Computed values

HSE03 run on TiRhCu [I4mm], (110) slab, 11.1 Å film finished: N(E) within ~0.2 eV of E_F = 0.494 states/eV per atom
MACE-MPA-0 (machine-learned potential) run on Hf₅Nb₃In₄ [Cm] (remark: doubtful: it relaxed to a cell whose proportions differ from the given one's by over 8%) finished: aggregate shear-wave velocity V_S = 1.740 km s⁻¹, θ_D from the mean sound velocity = 212.5 K
LC-ωPBE run on Mn2CoAl [F-43m], Pd substituting for Co, 1 in 8 (remark: doubtful: the run may have ended in a false, metastable or unconverged electronic or spin state) finished: total magnetization of the cell = 65 Bohr magnetons, max. atomic spin moment m_s = 3.839 Bohr magnetons
hybrid DFT (HSE06) run on Co₄Ag₄CuRu₃ [Cm] (remark: doubtful: it includes the strain energy of another functional's geometry) finished: mixing energy relative to CoAgCu and CoAgRu in the P2/m structure = 27.73 meV/atom
hybrid DFT (HSE06) run on Ni5Ge, (100) film, about 11 Å thick, with Co for the outermost Ni finished: N(E) within ~0.2 eV of E_F = 0.192 states/eV per atom, spin polarisation in the vicinity of the Fermi level = 25.93 %, max. atomic spin moment m_s = 2.164 Bohr magnetons
DFT (PBEsol) run on CuCdGaS₃ [Cm], (010) slab, 3.8 Å film finished: computed energy band gap = 1.63 eV
hybrid DFT (HSE06) run on Au₃Ag₃In₂ [P3m1], (112̄0) slab, 4.4 Å film finished: WF = 4.45 eV
DFT (r2SCAN) run on Sc₂Hf₂Co₃ [R3̄m], (101̄1) slab, 11.2 Å film finished: surface energy = 1.87 J m⁻²